Computed values

the reaction CHCCH(CH)O* → CHCHO* + CHC* on Ir(100); optB88-vdW//rev-vdW-DF2 (remark: the same calculation in rev-vdW-DF2 missed its lab check); activation energy (E_a) relative to the adsorbed reactant state 0.64 eV
reaction Cu(P(CH3)3)(Cp)* → Cu(P(CH3)3)* + (Cp)* on Al-terminated θ-CuAl2(001) precovered with 15.9 Al per nm², 1.83 nm² of surface per periodic cell; rev-vdW-DF2 (remark: this method missed its lab check on clean surfaces' barriers; an adsorbed state may be short-lived; the saddle has no imaginary mode on a rigid slab; the saddle is mainly another motion than the bond's breaking); activation energy (E_a) relative to the adsorbed reactant state 0.20 eV
dissociation of adsorbed CH into C* and H* on Rh(100); optB88-vdW//rev-vdW-DF2 (remark: the same calculation in rev-vdW-DF2 missed its lab check); activation energy (E_a) relative to the adsorbed reactant state 0.74 eV
reaction AlH2(N(CH3)3)* → AlH(N(CH3)3)* + H* on Al-terminated D023-ZrAl3(110); rev-vdW-DF2 (remark: this method missed its lab check); activation energy (E_a) relative to the adsorbed reactant state 0.36 eV
reaction Ru(cymene)(chd)* → Ru(cymene)* + chd* on Ru(0001) precovered with 5.7 CO per nm², 1.59 nm² cell, chd: 1,3-cyclohexadiene, cymene: p-cymene; rev-vdW-DF2 (remark: this method missed its lab check on clean surfaces' barriers; the barrier may be too high, as the path starts above the reactants' lowest state; the path may rise further; only an estimate, as no saddle converged); activation energy (E_a) relative to the adsorbed reactant state 1.56 eV
reaction MoCp(CO)2(NO)* → Mo(cyclo[CCHCHCHCH])(CO)2(NO)* + H* on Mo(321) precovered with 10.8 H per nm², 1.67 nm² of surface per periodic cell; r2SCAN+rVV10//rev-vdW-DF2 (remark: the same calculation in rev-vdW-DF2 missed its lab check on clean surfaces' barriers; an adsorbed state may be short-lived); activation energy (E_a) relative to the adsorbed reactant state 1.50 eV
CH₃OH* dissociating to CH₂OH* + H* on Al/Cu-terminated η2-CuAl(001) (b < c < a); RPBE//rev-vdW-DF2; activation energy (E_a) relative to the adsorbed reactant state 1.64 eV; energy of the activated complex relative to the reactant in the gas phase 1.19 eV
AlH(CH₃)Cl* → AlH(CH₃)* + Cl* on Al/Ru-terminated RuAl(110); rev-vdW-DF2 (remark: this method missed its lab check); activation energy (E_a) relative to the adsorbed reactant state 0.08 eV; energy of the activated complex relative to the reactant in the gas phase -2.84 eV